Calculated properties

Compound  Symmetry  System  Functional  Remark  CBM depth below vacuum [eV]
ScInAl2N4  P3m1  (11-20) surface, 5.0 Å film  r2SCAN  -  3.3
Sb3GaSe4Te2  -  sheet  PBEsol  doubtful  4.7
Zn3Si2GeN6(10-10) surface  #157  9.4 Å film  LDA  -  4.8
GeSb2Se4  #160  freestanding sheet, 1 layer  rev-vdW-DF2  doubtful  5.8
In3P2Sb(010) surface  #44  19.4 Å film  AM05  -  4.0
SnHfO3  #148  freestanding sheet, 2 layers  r2SCAN+rVV10  -  2.5
WMoS2Se2  #6  freestanding sheet, 1 layer  r2SCAN+D3(BJ)  -  4.0
CsAg3S2(100) surface  #12  14.6 Å film  LDA  -  3.7
CuZnO2  -  (110) slab, about 8 Å thick ({110} on the underlying tetragonal axes), with Pb for the outermost Cu  optB88-vdW  doubtful: the run may have ended in a false, metastable or unconverged electronic or spin state  4.4
MgZnO2(11-20) surface  #156  8.2 Å film  PBEsol  -  3.6
boron phosphide (BP)  #187  freestanding sheet, 2 layers  LAK  doubtful  4.4
zinc blende SiGe(110) surface  -  7.9 Å film, hydrogen-capped  PBE  -  3.4